Relaxed structures from a DFT study of interstitial In near the interface of amorphous HfO2 on amorphous In3GaZn2O8

They can include metastable forms and reference structures, such as a clean host or a free molecule. Learned potentials proposed many of the starting structures, and made any amorphous part.

A periodic cell (Ga10Hf40In31O160Zn20, charge +3), relaxed in r2SCAN:
261
Lattice="11 0 0 0 11 0 0 0 26.6804" pbc="T T T"
In 1.714 9.263 0.242
O 4.334 5.763 0.344
O 5.045 0.048 0.532
Ga 0.824 4.101 0.721
O 3.455 8.287 0.766
In 9.623 1.851 0.935
O 10.507 5.425 0.93
Zn 5.053 1.913 1.07
O 0.399 7.817 1.157
O 6.959 5.325 1.433
Zn 6.897 7.41 1.386
O 7.393 9.678 1.485
O 8.842 7.371 1.615
In 9.596 9.429 1.788
In 1.894 0.969 1.918
O 0.582 2.634 1.911
O 0.693 10.245 1.905
O 1.929 5.076 1.963
In 4.874 9.543 1.965
In 3.635 6.549 2.113
Zn 7.187 0.467 2.211
In 8.846 5.293 2.308
O 3.561 2.165 2.425
Ga 0.699 6.456 2.398
O 9.207 0.443 2.491
O 6.384 2.318 2.516
Zn 5.859 4.165 2.468
O 9.114 3.237 2.739
O 5.392 7.641 2.752
O 3.128 10.438 2.953
Zn 2.975 3.81 3.204
O 2.071 7.287 3.394
O 4.534 5.064 3.519
O 5.791 10.748 3.58
O 10.482 5.911 3.679
In 1.538 9.249 3.658
Zn 4.235 0.886 3.845
Zn 7.729 2.453 3.928
In 10.947 3.459 3.926
O 10.269 9.138 3.906
O 7.845 5.706 4.209
O 0.63 1.381 4.28
In 9.943 0.174 4.505
In 5.816 6.665 4.612
In 9.248 7.423 4.651
O 1.832 3.978 4.755
O 8.014 0.753 4.978
O 7.309 8.157 5.001
In 6.677 10.027 5.357
O 3.497 1.41 5.525
O 6.953 3.151 5.629
O 9.685 3.694 5.578
O 3.914 7.102 5.596
O 1.882 9.409 5.727
Ga 7.984 4.716 5.796
In 2.661 5.492 5.858
In 1.52 1.298 6.169
O 6.243 5.548 6.344
O 9.939 7.99 6.549
Ga 3.396 8.612 6.481
O 4.802 9.837 6.455
O 10.709 0.147 6.559
Zn 5.412 3.657 6.836
In 7.553 1.552 6.918
Zn 0.373 9.233 6.935
Ga 4.208 0.514 6.972
O 7.598 10.462 7.288
O 3.796 4.481 7.435
O 8.759 5.402 7.379
O 1.09 5.583 7.354
O 5.519 1.666 7.492
In 10.407 4.045 7.539
O 1.123 2.733 7.791
O 2.623 0.358 7.942
Ga 9.099 7.135 7.902
O 9.102 2.306 8.039
Zn 6.296 6.12 8.137
O 2.863 8.123 8.188
Zn 2.162 4.317 8.411
In 9.944 0.335 8.51
O 7.492 7.587 8.731
O 6.384 4.075 8.774
Zn 1.409 6.906 8.843
O 0.456 9.704 8.871
In 6.952 9.668 9.092
O 10.394 7.012 9.239
Zn 5.444 1.29 9.499
In 1.802 1.687 9.482
In 2.682 9.69 9.562
O 4.942 10.377 9.594
O 7.333 1.2 9.736
In 8.07 3.331 9.735
O 10.09 4.223 9.725
In 4.581 4.365 9.809
O 5.271 6.393 9.848
O 8.998 9.984 9.84
O 3.922 2.387 9.887
O 2.613 5.405 10.053
O 10.66 1.218 10.304
Ga 10.504 8.745 10.261
O 1.442 7.901 10.64
Ga 9.807 5.859 10.736
O 2.373 0.282 10.879
In 7.025 7.048 11.046
O 8.006 5.207 11.13
In 3.703 7.087 11.088
O 1.661 2.875 11.25
O 6.652 9.079 11.155
In 8.56 0.547 11.315
O 9.185 7.606 11.316
In 10.602 2.989 11.649
O 3.579 9.062 11.564
Ga 5.153 10.068 11.616
O 8.533 2.651 11.74
Zn 0.824 0.281 12.018
In 3.629 1.88 12.02
O 4.111 4.066 12.036
O 10.859 9.594 12.023
In 2.022 4.731 12.095
O 10.873 5.172 12.123
O 5.473 0.865 12.2
O 5.409 6.743 12.522
In 1.381 8.254 12.758
Zn 8.025 4.187 12.899
O 2.65 6.516 13.018
O 10.744 1.423 13.12
In 9.162 8.73 13.114
O 8.14 10.643 13.087
Ga 4.986 5.115 13.288
O 2.556 0.922 13.545
O 5.208 9.832 13.651
O 6.37 4.046 13.778
O 10.737 7.43 13.818
O 1.19 3.841 13.905
O 7.724 7.606 14.005
Zn 5.877 8.022 13.996
Hf 6.349 0.404 14.28
O 9.204 4.498 14.38
Hf 10.955 5.521 14.374
Zn 3.38 10.315 14.367
O 2.283 8.687 14.605
Zn 9.74 0.625 14.713
Hf 1.137 1.957 14.734
O 4.29 5.277 14.995
O 5.157 1.897 15.072
O 0.467 10.873 15.338
O 8.039 0.394 15.441
Hf 3.143 6.995 15.416
Zn 8.256 6.7 15.578
O 10.397 2.358 15.657
O 4.915 7.957 15.674
Hf 5.793 3.871 15.781
O 1.474 5.878 15.78
O 2.423 2.347 16.216
O 9.975 5.919 16.212
O 5.787 10.729 16.159
O 3.066 10.689 16.279
O 7.452 2.776 16.367
Hf 9.227 3.827 16.437
O 6.921 5.431 16.368
Hf 1.325 9.71 16.722
Hf 4.306 1.169 16.864
O 7.642 7.939 17.034
O 2.471 7.819 17.244
Hf 5.812 8.924 17.225
O 4.615 3.381 17.329
Hf 7.785 0.919 17.366
O 10.781 8.26 17.369
O 0.128 4.099 17.56
Hf 0.618 6.374 17.633
O 9.484 10.686 17.672
Hf 2.016 3.31 17.912
O 9.229 2.096 18.237
O 8.621 4.655 18.197
O 5.926 1.264 18.311
Hf 7.065 6.014 18.348
Hf 9.035 8.805 18.348
O 5.296 7.385 18.432
O 4.481 9.911 18.519
O 7.216 10.027 18.517
O 1.27 10.666 18.477
O 3.342 1.857 18.669
O 2.167 5.186 18.689
O 0.881 2.143 19.121
Hf 10.472 0.573 19.25
O 5.964 4.799 19.319
Hf 10.046 3.695 19.438
Hf 3.622 8.164 19.429
Hf 5.222 2.989 19.45
O 10.675 5.885 19.482
O 8.324 7.191 19.489
O 1.513 7.741 19.752
O 10.007 9.482 20.003
Hf 5.887 10.708 20.048
Hf 2.489 0.683 20.115
O 6.821 2.43 20.491
Hf 1.526 5.795 20.635
O 3.629 6.556 20.65
O 4.506 1.046 20.732
O 9.808 1.963 20.703
O 8.703 4.52 20.725
O 2.71 9.728 20.762
O 5.061 9.034 20.911
O 0.618 0.196 21.012
O 0.479 4.008 21.027
O 4.286 3.693 21.144
Hf 9.283 6.366 21.147
Hf 0.696 9.08 21.206
O 7.323 10.664 21.383
O 2.286 1.94 21.723
O 0.098 6.992 21.87
Hf 7.479 3.484 21.982
Hf 0.3 2.162 22.085
O 8.017 7.63 22.093
Hf 4.396 5.498 22.228
O 6.41 5.21 22.387
O 2.251 5.646 22.534
Hf 3.89 9.148 22.618
Hf 4.142 2.161 22.66
Hf 8.199 9.54 22.672
O 1.951 8.572 22.841
O 10.213 9.41 22.806
O 4.198 0.042 23.126
O 8.86 5.396 23.087
O 6.184 2.368 23.252
O 8.89 2.628 23.273
O 4.787 7.382 23.287
O 4.026 4.061 23.631
O 0.59 0.688 23.722
O 0.431 3.271 23.812
Hf 7.256 6.602 23.807
Hf 1.343 6.865 23.826
O 7.269 8.662 24.274
O 8.604 10.936 24.269
Hf 9.717 4.223 24.535
O 3.202 1.843 24.56
Hf 7.514 1.727 24.681
Hf 10.499 10.267 24.691
O 6.126 0.207 24.936
O 10.926 5.919 24.921
O 3.717 9.214 24.881
O 5.75 5.811 25.007
O 2.794 6.312 25.063
Hf 4.122 0.137 25.266
Hf 1.167 1.916 25.255
O 0.563 8.508 25.251
O 8.046 3.526 25.498
O 8.398 6.297 25.513
Hf 3.853 4.336 25.599
Hf 4.477 7.393 25.596
Hf 7.278 9.907 26.071
O 10.838 0.593 26.204
O 10.597 3.153 26.198
O 9.285 9.174 26.239
O 5.293 3.17 26.345
O 2.175 3.509 26.294
Zn 6.752 4.695 26.305
Hf 10.031 7.137 26.353
O 2.374 0.321 26.509
O 6.018 8.326 26.561
O 7.91 0.982 26.665

A periodic cell (Ga10Hf40In31O160Zn20, charge +3), relaxed in HSE06:
261
Lattice="11 0 0 0 11 0 0 0 26.6804" pbc="T T T"
O 5.217 3.398 0.036
In 1.721 9.276 0.179
O 4.335 5.893 0.322
O 5.011 0.024 0.546
Ga 0.827 4.099 0.766
O 3.451 8.371 0.798
In 9.594 1.859 0.919
O 10.497 5.431 1.048
Zn 5.011 1.837 1.149
O 0.459 7.798 1.063
O 7.029 5.445 1.402
Zn 6.907 7.513 1.484
O 7.393 9.703 1.502
O 8.905 7.407 1.699
In 9.575 9.488 1.773
O 0.677 10.224 1.834
In 1.904 0.943 1.916
O 0.627 2.611 1.944
Zn 5.759 4.164 2.037
O 1.943 5.143 1.95
In 3.639 6.62 2.086
In 4.772 9.614 2.058
Zn 7.172 0.476 2.277
Ga 0.647 6.483 2.316
O 6.45 2.35 2.442
In 8.834 5.264 2.357
O 9.213 0.476 2.482
O 3.535 2.145 2.491
O 9.156 3.232 2.754
O 5.328 7.713 2.8
Zn 3.054 3.872 3.147
O 3.046 10.487 3.071
O 4.604 5.086 3.326
O 2.027 7.369 3.366
In 1.414 9.332 3.638
O 5.667 10.845 3.593
Zn 7.652 2.502 3.931
In 10.984 3.144 3.947
O 10.747 6.166 3.915
O 10.204 9.168 3.889
Zn 4.104 0.956 4.066
O 8.013 5.697 4.233
O 0.647 1.129 4.327
In 9.83 0.141 4.555
O 1.816 4.118 4.638
In 9.127 7.492 4.614
In 5.636 6.589 4.652
O 7.922 0.724 4.921
O 7.167 8.134 4.874
In 1.597 6.171 5.174
In 6.541 9.993 5.302
O 3.603 6.973 5.534
O 3.256 1.697 5.627
O 9.86 3.674 5.565
O 7.116 3.148 5.69
O 1.751 9.356 5.735
Ga 8.133 4.691 5.804
In 1.567 0.633 6.247
O 6.347 5.584 6.305
O 4.65 9.761 6.306
In 2.557 3.528 6.54
O 9.953 7.74 6.509
Ga 3.312 8.495 6.5
O 10.566 10.947 6.579
In 7.585 1.429 6.942
Zn 5.631 3.6 6.947
Zn 0.216 9.069 7.005
O 1.174 5.34 7.088
O 7.495 10.335 7.159
O 5.557 1.589 7.332
O 8.842 5.202 7.444
Ga 4.479 0.146 7.552
In 10.535 3.861 7.594
O 4.003 4.383 7.577
O 1.161 2.416 7.669
Ga 9.178 6.926 7.939
O 2.69 0.138 7.977
O 9.164 2.213 7.995
Zn 6.294 6.041 8.146
O 2.704 8.064 8.179
In 10.054 0.36 8.596
Zn 1.579 6.494 8.719
O 7.578 7.464 8.712
O 6.399 4.064 8.836
O 0.375 9.661 8.861
In 7.055 9.547 9.011
O 10.525 6.877 9.223
O 5.109 10.412 9.176
Zn 2.084 1.806 9.357
In 2.449 9.637 9.593
O 7.425 1.24 9.681
In 8.095 3.331 9.732
O 10.103 4.147 9.732
In 4.38 4.375 9.66
Zn 5.566 1.292 9.798
O 3.99 2.342 9.834
O 5.266 6.369 9.826
O 8.985 9.939 9.788
O 2.627 5.595 10.155
Ga 10.501 8.677 10.283
O 10.435 1.138 10.464
O 2.25 0.362 10.74
Ga 9.843 5.814 10.733
O 1.335 8.047 10.761
In 7.001 6.97 10.974
O 6.597 9.003 11.043
O 1.661 2.908 11.125
O 8.051 5.201 11.13
In 3.735 7.106 11.12
In 8.545 0.542 11.3
O 9.191 7.574 11.266
O 3.658 9.107 11.361
In 10.634 2.952 11.596
Ga 5.212 9.995 11.707
O 8.544 2.658 11.764
Zn 0.709 0.297 11.857
In 3.493 1.847 11.884
O 5.399 0.823 11.971
O 4.07 4.049 12.002
In 2.023 4.74 12.052
O 10.88 5.149 12.136
O 10.734 9.626 12.095
O 5.406 6.723 12.52
In 1.272 8.262 12.825
Zn 8.057 4.164 12.9
O 7.976 10.61 13.005
O 2.613 6.547 13.084
In 9.089 8.716 13.062
O 10.831 1.447 13.16
Ga 4.97 5.059 13.236
O 2.653 0.97 13.561
O 5.218 9.84 13.652
O 6.383 4.049 13.757
O 10.664 7.403 13.839
O 1.258 3.868 13.894
Zn 5.862 7.974 14.012
O 7.715 7.649 14.058
Hf 6.414 0.386 14.295
O 9.21 4.514 14.408
Hf 10.971 5.497 14.359
Zn 3.368 10.344 14.376
O 2.267 8.721 14.603
Hf 1.227 1.992 14.691
Zn 9.85 0.691 14.781
O 4.329 5.279 14.969
O 5.228 1.888 15.066
Hf 3.132 6.966 15.343
O 8.118 0.394 15.406
O 0.55 10.915 15.397
Zn 8.305 6.702 15.583
O 10.493 2.419 15.674
O 4.888 7.964 15.677
Hf 5.844 3.882 15.752
O 1.49 5.856 15.783
O 2.491 2.36 16.229
O 10.013 5.911 16.231
O 5.88 10.738 16.174
O 3.142 10.687 16.31
O 7.499 2.764 16.356
Hf 9.265 3.829 16.449
O 6.966 5.424 16.378
Hf 1.388 9.71 16.733
Hf 4.351 1.21 16.851
O 7.651 7.927 17.056
O 2.451 7.799 17.207
Hf 5.819 8.909 17.221
Hf 7.808 0.908 17.347
O 4.706 3.367 17.321
O 10.797 8.27 17.385
O 0.143 4.108 17.602
Hf 0.648 6.39 17.617
O 9.493 10.685 17.682
Hf 2.016 3.31 17.909
O 9.256 2.085 18.241
O 8.644 4.646 18.219
O 5.954 1.259 18.324
Hf 7.092 6.006 18.351
O 5.319 7.377 18.442
Hf 9.052 8.804 18.352
O 4.514 9.884 18.538
O 7.232 10.02 18.518
O 1.303 10.666 18.5
O 3.377 1.896 18.681
O 2.192 5.175 18.704
O 0.911 2.136 19.133
Hf 10.498 0.571 19.248
O 5.992 4.799 19.335
Hf 10.063 3.691 19.446
Hf 5.248 2.993 19.451
O 10.71 5.899 19.502
O 8.353 7.186 19.493
Hf 3.674 8.154 19.463
O 1.565 7.745 19.776
O 10.034 9.487 20.006
Hf 5.901 10.71 20.031
Hf 2.509 0.699 20.109
O 6.838 2.433 20.506
Hf 1.553 5.796 20.632
O 4.525 1.046 20.738
O 9.842 1.959 20.705
O 3.657 6.543 20.681
O 8.735 4.521 20.753
O 2.735 9.745 20.782
O 5.074 9.029 20.925
O 0.648 0.208 21.017
O 0.499 4.008 21.036
Hf 9.319 6.368 21.135
O 4.343 3.698 21.188
Hf 0.727 9.091 21.2
O 7.329 10.658 21.373
O 2.315 1.952 21.732
O 0.125 6.997 21.886
Hf 7.474 3.504 21.979
Hf 0.329 2.175 22.077
O 8.047 7.635 22.087
Hf 4.405 5.498 22.268
O 6.428 5.242 22.393
O 2.262 5.635 22.547
Hf 3.897 9.168 22.615
Hf 8.226 9.544 22.646
Hf 4.161 2.169 22.673
O 1.971 8.563 22.841
O 10.238 9.435 22.795
O 4.208 0.055 23.147
O 8.883 5.424 23.103
O 6.202 2.379 23.273
O 8.893 2.658 23.269
O 4.807 7.418 23.301
O 0.627 0.707 23.73
O 4.061 4.059 23.686
O 0.418 3.275 23.832
Hf 7.272 6.626 23.782
Hf 1.347 6.866 23.817
O 8.62 10.939 24.235
O 7.304 8.679 24.262
Hf 9.716 4.241 24.542
O 3.229 1.859 24.601
Hf 7.557 1.715 24.654
Hf 10.514 10.299 24.667
O 3.683 9.231 24.891
O 6.127 0.231 24.962
O 5.757 5.835 24.988
O 10.941 5.935 24.971
O 2.82 6.33 25.051
O 0.551 8.538 25.221
Hf 4.121 0.141 25.273
Hf 1.178 1.949 25.264
O 8.043 3.513 25.499
O 8.41 6.276 25.516
Hf 3.846 4.418 25.641
Hf 4.511 7.444 25.584
Hf 7.281 9.918 26.073
O 10.83 0.638 26.18
O 10.595 3.196 26.249
O 9.288 9.179 26.244
O 2.166 3.556 26.301
Zn 6.877 4.839 26.258
Hf 10.021 7.171 26.362
O 2.367 0.339 26.52
O 6.058 8.33 26.548
O 7.939 0.969 26.621

A periodic cell (Ga10Hf40In31O160Zn20, charge +3), relaxed in HSE06:
261
Lattice="11 0 0 0 11 0 0 0 26.6804" pbc="T T T"
O 5.205 3.402 0.043
In 1.718 9.286 0.184
O 4.348 5.909 0.307
O 4.976 0.041 0.586
Ga 0.826 4.103 0.756
O 3.458 8.396 0.799
In 9.598 1.876 0.927
O 10.493 5.438 1.043
O 0.452 7.811 1.058
Zn 4.969 1.857 1.174
O 7.029 5.466 1.394
Zn 6.9 7.547 1.482
O 7.401 9.716 1.49
O 8.898 7.425 1.682
In 9.576 9.499 1.774
O 0.605 2.624 1.944
O 1.947 5.134 1.921
O 0.684 10.225 1.858
In 1.881 0.954 1.959
Zn 5.773 4.165 2.014
In 3.666 6.617 2.075
In 4.724 9.638 2.104
Zn 7.159 0.496 2.226
Ga 0.667 6.48 2.298
O 6.449 2.353 2.442
In 8.828 5.298 2.359
O 9.211 0.49 2.48
O 3.504 2.168 2.515
O 9.147 3.263 2.772
O 5.333 7.736 2.789
Zn 3.044 3.908 3.187
O 3.004 10.508 3.182
O 4.629 5.08 3.304
O 2.074 7.362 3.294
O 5.646 10.886 3.601
In 1.402 9.284 3.657
Zn 7.643 2.498 3.938
In 10.98 3.247 3.944
O 10.738 6.236 3.896
O 10.203 9.196 3.897
Zn 4.097 1.016 4.102
O 8.005 5.705 4.242
O 0.63 1.222 4.343
In 9.843 0.174 4.541
O 1.781 4.265 4.635
In 5.67 6.568 4.638
In 9.111 7.516 4.622
O 7.153 8.151 4.845
O 7.933 0.721 4.937
In 1.567 6.377 5.206
In 6.521 10.002 5.288
O 3.235 1.873 5.604
O 9.863 3.718 5.587
O 3.717 6.872 5.553
O 7.121 3.138 5.707
O 1.64 8.673 5.707
Ga 8.121 4.699 5.824
In 1.521 0.902 6.276
O 6.376 5.575 6.314
O 4.586 9.741 6.251
In 2.555 3.747 6.53
O 9.838 7.787 6.542
Ga 3.373 8.365 6.541
O 10.659 10.93 6.556
In 7.577 1.417 6.959
Zn 5.62 3.566 6.95
Zn 0.215 9.04 7.001
O 1.166 5.429 7.11
O 7.465 10.319 7.155
O 5.531 1.55 7.291
Ga 4.438 0.117 7.512
O 8.82 5.194 7.484
In 10.526 3.905 7.612
O 4.048 4.422 7.619
O 1.204 2.537 7.687
O 2.632 0.108 7.869
O 9.196 2.177 7.98
Ga 9.128 6.93 7.962
Zn 6.257 6.011 8.152
O 2.825 8.03 8.262
In 10.058 0.319 8.588
O 7.53 7.453 8.741
O 6.397 4.022 8.846
Zn 1.573 6.527 8.778
O 0.379 9.627 8.857
In 7.021 9.538 9.005
O 5.045 10.39 9.139
O 10.492 6.87 9.236
Zn 2.068 1.859 9.371
In 2.464 9.642 9.575
O 7.407 1.211 9.651
In 8.096 3.312 9.731
O 10.097 4.13 9.745
In 4.392 4.358 9.697
Zn 5.544 1.258 9.774
O 3.982 2.327 9.831
O 8.973 9.914 9.772
O 5.268 6.34 9.851
O 2.627 5.574 10.175
Ga 10.494 8.655 10.282
O 10.424 1.121 10.456
O 2.239 0.367 10.695
Ga 9.829 5.803 10.746
O 1.338 8.015 10.74
In 7 6.969 10.981
O 6.566 9.007 11.031
O 1.653 2.896 11.137
O 8.043 5.19 11.137
In 3.731 7.11 11.105
In 8.529 0.52 11.281
O 9.176 7.568 11.282
O 3.629 9.109 11.397
In 10.623 2.935 11.605
Ga 5.195 9.981 11.738
Zn 0.709 0.287 11.84
O 8.529 2.634 11.757
In 3.494 1.834 11.884
O 5.392 0.81 11.954
O 4.071 4.03 12.01
In 2.021 4.73 12.061
O 10.874 5.135 12.139
O 10.747 9.609 12.079
O 5.402 6.725 12.525
In 1.286 8.25 12.81
Zn 8.053 4.15 12.899
O 7.981 10.601 13.002
O 2.614 6.534 13.088
In 9.103 8.712 13.074
O 10.831 1.43 13.155
Ga 4.968 5.058 13.236
O 2.643 0.95 13.546
O 5.223 9.836 13.668
O 6.38 4.044 13.755
O 10.675 7.396 13.834
O 1.254 3.854 13.895
Zn 5.864 7.962 14.025
O 7.72 7.65 14.065
Hf 6.421 0.382 14.305
O 9.211 4.499 14.405
Hf 10.97 5.488 14.357
Zn 3.364 10.335 14.381
O 2.269 8.713 14.594
Hf 1.226 1.977 14.692
Zn 9.851 0.678 14.779
O 4.329 5.272 14.969
O 5.226 1.88 15.063
Hf 3.127 6.96 15.339
O 8.123 0.379 15.409
O 0.551 10.905 15.395
Zn 8.305 6.698 15.587
O 10.493 2.406 15.671
O 4.884 7.957 15.684
Hf 5.842 3.877 15.751
O 1.49 5.841 15.779
O 2.492 2.35 16.225
O 10.012 5.904 16.225
O 5.885 10.737 16.181
O 3.142 10.68 16.312
O 7.499 2.755 16.351
Hf 9.265 3.82 16.447
O 6.965 5.418 16.377
Hf 1.387 9.701 16.739
Hf 4.351 1.204 16.854
O 7.65 7.923 17.058
O 2.435 7.792 17.193
Hf 5.818 8.904 17.225
O 4.704 3.36 17.318
Hf 7.809 0.902 17.35
O 10.793 8.264 17.386
O 0.143 4.102 17.598
Hf 0.648 6.384 17.611
O 9.495 10.682 17.685
Hf 2.018 3.307 17.905
O 9.256 2.083 18.24
O 8.646 4.643 18.215
O 5.956 1.256 18.328
Hf 7.095 6.001 18.35
O 5.322 7.376 18.449
Hf 9.051 8.8 18.355
O 4.515 9.882 18.54
O 7.232 10.017 18.519
O 1.303 10.662 18.502
O 3.377 1.893 18.681
O 2.193 5.171 18.7
O 0.912 2.135 19.131
Hf 10.499 0.57 19.25
O 5.991 4.794 19.328
Hf 10.066 3.69 19.445
Hf 5.247 2.992 19.456
O 10.714 5.899 19.498
O 8.355 7.181 19.491
Hf 3.687 8.155 19.483
O 1.577 7.747 19.781
O 10.033 9.484 20.009
Hf 5.902 10.713 20.031
Hf 2.509 0.701 20.112
O 6.837 2.434 20.507
Hf 1.558 5.796 20.631
O 4.524 1.046 20.741
O 9.844 1.96 20.705
O 8.736 4.52 20.749
O 3.664 6.532 20.682
O 2.739 9.751 20.789
O 5.075 9.031 20.93
O 0.648 0.209 21.017
O 0.501 4.009 21.034
Hf 9.323 6.367 21.134
O 4.346 3.698 21.193
Hf 0.731 9.091 21.201
O 7.335 10.664 21.366
O 2.316 1.952 21.735
O 0.128 6.999 21.882
Hf 7.474 3.506 21.98
Hf 0.33 2.177 22.079
O 8.053 7.639 22.078
Hf 4.405 5.497 22.277
O 6.429 5.247 22.386
O 2.262 5.637 22.547
Hf 3.897 9.18 22.625
Hf 8.234 9.55 22.636
Hf 4.162 2.166 22.681
O 1.972 8.567 22.841
O 10.243 9.44 22.795
O 8.884 5.427 23.097
O 4.223 0.062 23.158
O 6.203 2.38 23.276
O 8.892 2.661 23.27
O 4.807 7.429 23.302
O 0.626 0.711 23.731
O 4.059 4.055 23.69
O 0.418 3.278 23.831
Hf 7.273 6.635 23.773
Hf 1.347 6.871 23.818
O 7.309 8.688 24.247
O 8.615 10.944 24.236
Hf 9.718 4.245 24.538
O 3.224 1.851 24.604
Hf 7.555 1.724 24.662
Hf 10.514 10.303 24.668
O 3.676 9.243 24.891
O 6.122 0.244 24.994
O 5.756 5.839 24.973
O 10.94 5.939 24.968
O 2.821 6.337 25.048
O 0.556 8.544 25.218
Hf 4.117 0.147 25.296
Hf 1.177 1.948 25.269
O 8.039 3.526 25.495
O 8.409 6.288 25.506
Hf 3.845 4.428 25.642
Hf 4.514 7.457 25.577
Hf 7.295 9.918 26.061
O 10.828 0.638 26.183
O 10.591 3.2 26.243
Zn 6.887 4.869 26.25
O 9.296 9.187 26.237
O 2.163 3.561 26.285
Hf 10.021 7.178 26.36
O 2.36 0.353 26.543
O 6.071 8.338 26.521
O 7.945 0.983 26.628
